Calculated properties

PBEsol ΔSCF on r2SCAN+rVV10 geometries run on bare W(110) surface, Co atom (in C6H5CoO; bonded to 6 C, and to 3 W of the surface) of reacted CoCp(CO)2 (split into C6H5CoO (on W) and CO (on W)), coverage 0.88 per nm² (remark: its lab check passed, but had no case like this; its calibration, in a metal, may not carry over; other products may be lower; less sure for a transition metal in a compound) finished: Co 2p3/2 XPS peak position on a Fermi-referenced binding-energy scale calibrated with one measured line = 778.92 eV
DD-RSH-CAM run on wurtzite GaN (P63mc), Ta on Ga's site finished: nearest-neighbour Ta–N distance, charge state +2 = 1.94 angstrom, displacement of Ta from the lattice site in charge state +2 = 0.04 angstrom, nearest-neighbour Ta–N distance, charge state +1 = 1.97 angstrom, displacement of Ta from the lattice site in charge state +1 = 0.11 angstrom
DD-PBE0 on HSE06 geometries run on Si, vacancy next to tellurium at a substitutional site, charge -1, spin 1/2, about Cs symmetry, nucleus: Si with 4 Si at 2.36 Å, 4.01 Å from the atom with the most spin, mean of 2 alike finished: ∫(ρ↑ − ρ↓) dV over the atom's Voronoi cell = 0.018 electrons
DFT-r2SCAN run on H interstitial in amorphous In-Ga-Zn-O (In:Ga:Zn = 3:1:2), 168-atom sample no. 6, Fermi level at the conduction band minimum, against ½H2 (remark: a learned potential made the glass; not checked against measurements) finished: defect formation energy at the lowest-energy site, q = +1 = -1.31 eV, minimum formation energy across sites in the -1 charge state, excluding non-hydride configurations at -1 = 1.16 eV